Calculated properties

When Bi(Zn) in inverse spinel Zn2SnO4 (space group P4122, No. 91) (at the 4c position, 4 × O at ⟨d⟩ = 1.99 Å, under the growth limit most favourable to the dopant (Δμ_Bi = 0 eV, Δμ_Zn = -1.03 eV, zero = pure element)) is calculated with r2SCAN with HSE06 band edges (remark: not converged with the cell's size; an unsure finite-size correction; not checked against measurements), the energy of formation for net charge +3 with the electron chemical potential at the VBM is -2.62 eV.